DFT results

- InGaS3 (space group Cmc2_1), holes: r2SCAN + SOC Seebeck coefficient at 600 K (doping 1e+18 per cm³) 746 μV/K, Seebeck coefficient at 600 K (doping 1e+19 per cm³) 548 μV/K, Seebeck coefficient at 600 K (doping 1e+20 per cm³) 351 μV/K, Seebeck coefficient at 600 K (doping 1e+21 per cm³) 166 μV/K
- RhAsO4 (space group I4_1md), conduction-band electrons: r2SCAN + SOC (remark: The undoped crystal's own electrons and holes change the coefficient by 10 μV/K or more up to 10¹⁸ per cm³ at 300 K, up to 10¹⁹ at 600 K and up to 10²⁰ at 900 K, and the second set's often at heavier doping and lower temperature too. Those values hang on the gap, and on giving electrons and holes the same relaxation time. r2SCAN usually makes a gap too narrow. HSE06 gives these bands a gap of 1.50 eV) Seebeck coefficient at 600 K (doping 1e+18 per cm³) -199 μV/K, Seebeck coefficient at 600 K (doping 1e+19 per cm³) -218 μV/K, Seebeck coefficient at 600 K (doping 1e+20 per cm³) -158 μV/K, Seebeck coefficient at 600 K (doping 1e+21 per cm³) -44 μV/K
- Ba(AsF6)2 (space group P1), conduction-band electrons: HSE06 + SOC Seebeck coefficient at 600 K (doping 1e+18 per cm³) -568 μV/K, Seebeck coefficient at 600 K (doping 1e+19 per cm³) -370 μV/K, Seebeck coefficient at 600 K (doping 1e+20 per cm³) -183 μV/K, Seebeck coefficient at 600 K (doping 1e+21 per cm³) -46 μV/K
- AgHg2GaS4 (space group I-42m), holes: r2SCAN + SOC (remark: The undoped crystal's own electrons and holes change the coefficient by 10 μV/K or more up to 10¹⁸ per cm³ at 600 K and up to 10¹⁹ at 900 K, and the second set's often at heavier doping and lower temperature too. Those values, of which some even have their sign reversed, hang on the gap, and on giving electrons and holes the same relaxation time. r2SCAN usually makes a gap too narrow. HSE06 gives these bands a gap of 1.20 eV) Seebeck coefficient at 600 K (doping 1e+18 per cm³) 373 μV/K, Seebeck coefficient at 600 K (doping 1e+19 per cm³) 510 μV/K, Seebeck coefficient at 600 K (doping 1e+20 per cm³) 321 μV/K, Seebeck coefficient at 600 K (doping 1e+21 per cm³) 151 μV/K
- ZrRhP (space group Pnma), conduction-band electrons: r2SCAN + SOC (remark: The undoped crystal's own electrons and holes change the coefficient by 10 μV/K or more up to 10²⁰ per cm³ at 300 K, up to 10²⁰ at 600 K and up to 10²¹ at 900 K, and the second set's often at heavier doping and lower temperature too. Those values, of which some even have their sign reversed, hang on the overlap, and on giving electrons and holes the same relaxation time. r2SCAN can close a real gap. HSE06 gives these bands no gap) Seebeck coefficient at 600 K (doping 1e+18 per cm³) 0 μV/K, Seebeck coefficient at 600 K (doping 1e+19 per cm³) -2 μV/K, Seebeck coefficient at 600 K (doping 1e+20 per cm³) -18 μV/K, Seebeck coefficient at 600 K (doping 1e+21 per cm³) -43 μV/K
- SiPN3 (space group P2_1), holes: HSE06 + SOC Seebeck coefficient at 600 K (doping 1e+18 per cm³) 755 μV/K, Seebeck coefficient at 600 K (doping 1e+19 per cm³) 557 μV/K, Seebeck coefficient at 600 K (doping 1e+20 per cm³) 360 μV/K, Seebeck coefficient at 600 K (doping 1e+21 per cm³) 172 μV/K
- RhF3 (space group R-3c), electrons: r2SCAN + SOC (remark: The undoped crystal's own electrons and holes change the coefficient by 10 μV/K or more up to 10¹⁸ per cm³ at 900 K, and the second set's often at heavier doping and lower temperature too. Those values hang on the gap, and on giving electrons and holes the same relaxation time. r2SCAN usually makes a gap too narrow. HSE06 gives these bands a gap of 3.12 eV) Seebeck coefficient at 600 K (doping 1e+18 per cm³) -859 μV/K, Seebeck coefficient at 600 K (doping 1e+19 per cm³) -661 μV/K, Seebeck coefficient at 600 K (doping 1e+20 per cm³) -462 μV/K, Seebeck coefficient at 600 K (doping 1e+21 per cm³) -266 μV/K
- Ta2O5 (space group Pmma), holes: r2SCAN + SOC Seebeck coefficient at 600 K (doping 1e+18 per cm³) 688 μV/K, Seebeck coefficient at 600 K (doping 1e+19 per cm³) 490 μV/K, Seebeck coefficient at 600 K (doping 1e+20 per cm³) 295 μV/K, Seebeck coefficient at 600 K (doping 1e+21 per cm³) 128 μV/K
- BiNbO4 (space group Pnna), electrons: HSE06 + SOC Seebeck coefficient at 600 K (doping 1e+18 per cm³) -732 μV/K, Seebeck coefficient at 600 K (doping 1e+19 per cm³) -534 μV/K, Seebeck coefficient at 600 K (doping 1e+20 per cm³) -337 μV/K, Seebeck coefficient at 600 K (doping 1e+21 per cm³) -150 μV/K
- SrAgTeF (space group P4/nmm), holes: HSE06 + SOC Seebeck coefficient at 600 K (doping 1e+18 per cm³) 567 μV/K, Seebeck coefficient at 600 K (doping 1e+19 per cm³) 370 μV/K, Seebeck coefficient at 600 K (doping 1e+20 per cm³) 184 μV/K, Seebeck coefficient at 600 K (doping 1e+21 per cm³) 81 μV/K
- ScZrTaO6 (space group P4_2nm), holes: r2SCAN + SOC Seebeck coefficient at 600 K (doping 1e+18 per cm³) 671 μV/K, Seebeck coefficient at 600 K (doping 1e+19 per cm³) 473 μV/K, Seebeck coefficient at 600 K (doping 1e+20 per cm³) 278 μV/K, Seebeck coefficient at 600 K (doping 1e+21 per cm³) 107 μV/K
- ZrPN3 (space group C2/c), conduction-band electrons: HSE06 + SOC Seebeck coefficient at 600 K (doping 1e+18 per cm³) -668 μV/K, Seebeck coefficient at 600 K (doping 1e+19 per cm³) -470 μV/K, Seebeck coefficient at 600 K (doping 1e+20 per cm³) -274 μV/K, Seebeck coefficient at 600 K (doping 1e+21 per cm³) -89 μV/K
- ordered ZnSnSb0.5P1.5 (space group C2), conduction-band electrons: HSE06 + SOC Seebeck coefficient at 600 K (doping 1e+18 per cm³) -359 μV/K, Seebeck coefficient at 600 K (doping 1e+19 per cm³) -205 μV/K, Seebeck coefficient at 600 K (doping 1e+20 per cm³) -126 μV/K
- tetragonal CsHF2, holes: r2SCAN + SOC Seebeck coefficient at 600 K (doping 1e+18 per cm³) 839 μV/K, Seebeck coefficient at 600 K (doping 1e+19 per cm³) 640 μV/K, Seebeck coefficient at 600 K (doping 1e+20 per cm³) 443 μV/K, Seebeck coefficient at 600 K (doping 1e+21 per cm³) 254 μV/K
- 2H-MoSe2 (space group P63/mmc), holes: r2SCAN + SOC (remark: The undoped crystal's own electrons and holes change the coefficient by 10 μV/K or more up to 10¹⁸ per cm³ at 900 K, and the second set's often at heavier doping and lower temperature too. Those values hang on the gap, and on giving electrons and holes the same relaxation time. r2SCAN usually makes a gap too narrow. HSE06 gives these bands a gap of 1.46 eV) Seebeck coefficient at 600 K (doping 1e+18 per cm³) 583 μV/K, Seebeck coefficient at 600 K (doping 1e+19 per cm³) 386 μV/K, Seebeck coefficient at 600 K (doping 1e+20 per cm³) 200 μV/K, Seebeck coefficient at 600 K (doping 1e+21 per cm³) 86 μV/K
- Cu2HgSiTe3Se (space group Cm), holes: r2SCAN + SOC (remark: The undoped crystal's own electrons and holes change the coefficient by 10 μV/K or more up to 10¹⁸ per cm³ at 300 K, up to 10¹⁹ at 600 K and up to 10²⁰ at 900 K, and the second set's often at heavier doping and lower temperature too. Those values, of which some even have their sign reversed, hang on the gap, and on giving electrons and holes the same relaxation time. r2SCAN usually makes a gap too narrow. HSE06 gives these bands a gap of 0.59 eV) Seebeck coefficient at 600 K (doping 1e+18 per cm³) -45 μV/K, Seebeck coefficient at 600 K (doping 1e+19 per cm³) 102 μV/K, Seebeck coefficient at 600 K (doping 1e+20 per cm³) 164 μV/K, Seebeck coefficient at 600 K (doping 1e+21 per cm³) 84 μV/K
- CoSi3P3 (space group P21), electrons: r2SCAN + SOC Seebeck coefficient at 600 K (doping 1e+18 per cm³) -728 μV/K, Seebeck coefficient at 600 K (doping 1e+19 per cm³) -529 μV/K, Seebeck coefficient at 600 K (doping 1e+20 per cm³) -332 μV/K, Seebeck coefficient at 600 K (doping 1e+21 per cm³) -142 μV/K
- Ca3(BO3)2 (space group R-3c), electrons: HSE06 + SOC Seebeck coefficient at 600 K (doping 1e+18 per cm³) -501 μV/K, Seebeck coefficient at 600 K (doping 1e+19 per cm³) -305 μV/K, Seebeck coefficient at 600 K (doping 1e+20 per cm³) -130 μV/K
- AlVO4 (space group P-1), electrons: r2SCAN + SOC (remark: The electrons are so heavy that they may hop rather than move in bands, which the calculation assumes) Seebeck coefficient at 600 K (doping 1e+18 per cm³) -860 μV/K, Seebeck coefficient at 600 K (doping 1e+19 per cm³) -661 μV/K, Seebeck coefficient at 600 K (doping 1e+20 per cm³) -463 μV/K, Seebeck coefficient at 600 K (doping 1e+21 per cm³) -264 μV/K
- SrNbVO6 (space group P3), conduction-band electrons: r2SCAN + SOC (remark: The electrons are so heavy that they may hop rather than move in bands, which the calculation assumes) Seebeck coefficient at 600 K (doping 1e+18 per cm³) -868 μV/K, Seebeck coefficient at 600 K (doping 1e+19 per cm³) -670 μV/K, Seebeck coefficient at 600 K (doping 1e+20 per cm³) -471 μV/K, Seebeck coefficient at 600 K (doping 1e+21 per cm³) -272 μV/K
- LiAlB14 (space group Imma), conduction-band electrons: HSE06 + SOC Seebeck coefficient at 600 K (doping 1e+18 per cm³) -544 μV/K, Seebeck coefficient at 600 K (doping 1e+19 per cm³) -347 μV/K, Seebeck coefficient at 600 K (doping 1e+20 per cm³) -163 μV/K, Seebeck coefficient at 600 K (doping 1e+21 per cm³) -44 μV/K
- BaAl2P2 (space group P2_1/c), holes: HSE06 + SOC Seebeck coefficient at 600 K (doping 1e+18 per cm³) 650 μV/K, Seebeck coefficient at 600 K (doping 1e+19 per cm³) 452 μV/K, Seebeck coefficient at 600 K (doping 1e+20 per cm³) 255 μV/K, Seebeck coefficient at 600 K (doping 1e+21 per cm³) 75 μV/K
- Ca5(BO3)3F (space group Cm), holes: HSE06 + SOC Seebeck coefficient at 600 K (doping 1e+18 per cm³) 760 μV/K, Seebeck coefficient at 600 K (doping 1e+19 per cm³) 562 μV/K, Seebeck coefficient at 600 K (doping 1e+20 per cm³) 364 μV/K, Seebeck coefficient at 600 K (doping 1e+21 per cm³) 164 μV/K
- K2Mg5Sn3 (space group I4/mmm), conduction-band electrons: r2SCAN + SOC (remark: The undoped crystal's own electrons and holes change the coefficient by 10 μV/K or more up to 10²⁰ per cm³ at 300 K, up to 10²¹ at 600 K and up to 10²¹ at 900 K, and the second set's often at heavier doping and lower temperature too. Those values, of which some even have their sign reversed, hang on the overlap, and on giving electrons and holes the same relaxation time. r2SCAN can close a real gap. HSE06 gives these bands no gap) Seebeck coefficient at 600 K (doping 1e+18 per cm³) -29 μV/K, Seebeck coefficient at 600 K (doping 1e+19 per cm³) -30 μV/K, Seebeck coefficient at 600 K (doping 1e+20 per cm³) -39 μV/K, Seebeck coefficient at 600 K (doping 1e+21 per cm³) -74 μV/K
- Au2AsP2 (space group C2/m), holes: r2SCAN + SOC (remark: The undoped crystal's own electrons and holes change the coefficient by 10 μV/K or more up to 10²⁰ per cm³ at 300 K, up to 10²⁰ at 600 K and up to 10²⁰ at 900 K, and the second set's often at heavier doping and lower temperature too. Those values, of which some even have their sign reversed, hang on the overlap, and on giving electrons and holes the same relaxation time. r2SCAN can close a real gap. HSE06 gives these bands no gap) Seebeck coefficient at 600 K (doping 1e+18 per cm³) 1 μV/K, Seebeck coefficient at 600 K (doping 1e+19 per cm³) 9 μV/K, Seebeck coefficient at 600 K (doping 1e+20 per cm³) 69 μV/K, Seebeck coefficient at 600 K (doping 1e+21 per cm³) 48 μV/K
- ordered Mg0.5Hg0.5Se (space group P3m1), conduction-band electrons: HSE06 + SOC Seebeck coefficient at 600 K (doping 1e+18 per cm³) -301 μV/K, Seebeck coefficient at 600 K (doping 1e+19 per cm³) -130 μV/K
- RbF·H2O (space group Pnma), holes: HSE06 + SOC (remark: The holes are so heavy that they may hop rather than move in bands, which the calculation assumes) Seebeck coefficient at 600 K (doping 1e+18 per cm³) 855 μV/K, Seebeck coefficient at 600 K (doping 1e+19 per cm³) 656 μV/K, Seebeck coefficient at 600 K (doping 1e+20 per cm³) 458 μV/K, Seebeck coefficient at 600 K (doping 1e+21 per cm³) 259 μV/K
- Sr3TeS2 (space group P-3m1), holes: r2SCAN + SOC Seebeck coefficient at 600 K (doping 1e+18 per cm³) 551 μV/K, Seebeck coefficient at 600 K (doping 1e+19 per cm³) 354 μV/K, Seebeck coefficient at 600 K (doping 1e+20 per cm³) 165 μV/K, Seebeck coefficient at 600 K (doping 1e+21 per cm³) 51 μV/K
- Cs2PdSb2 (space group Cmcm), conduction-band electrons: HSE06 + SOC Seebeck coefficient at 600 K (doping 1e+18 per cm³) -673 μV/K, Seebeck coefficient at 600 K (doping 1e+19 per cm³) -475 μV/K, Seebeck coefficient at 600 K (doping 1e+20 per cm³) -281 μV/K, Seebeck coefficient at 600 K (doping 1e+21 per cm³) -110 μV/K
- GeSi3 (space group P-4m2), electrons: r2SCAN + SOC (remark: The undoped crystal's own electrons and holes change the coefficient by 10 μV/K or more up to 10¹⁸ per cm³ at 600 K and up to 10¹⁹ at 900 K, and the second set's often at heavier doping and lower temperature too. Those values hang on the gap, and on giving electrons and holes the same relaxation time. r2SCAN usually makes a gap too narrow. HSE06 gives these bands a gap of 0.89 eV) Seebeck coefficient at 600 K (doping 1e+18 per cm³) -459 μV/K, Seebeck coefficient at 600 K (doping 1e+19 per cm³) -320 μV/K, Seebeck coefficient at 600 K (doping 1e+20 per cm³) -173 μV/K, Seebeck coefficient at 600 K (doping 1e+21 per cm³) -73 μV/K
- Hf2TiS6 (space group C2/m), conduction-band electrons: HSE06 + SOC Seebeck coefficient at 600 K (doping 1e+18 per cm³) -709 μV/K, Seebeck coefficient at 600 K (doping 1e+19 per cm³) -511 μV/K, Seebeck coefficient at 600 K (doping 1e+20 per cm³) -315 μV/K, Seebeck coefficient at 600 K (doping 1e+21 per cm³) -130 μV/K
- Y2SiO4Se (space group Pbcm), electrons: r2SCAN + SOC Seebeck coefficient at 600 K (doping 1e+18 per cm³) -705 μV/K, Seebeck coefficient at 600 K (doping 1e+19 per cm³) -507 μV/K, Seebeck coefficient at 600 K (doping 1e+20 per cm³) -312 μV/K, Seebeck coefficient at 600 K (doping 1e+21 per cm³) -136 μV/K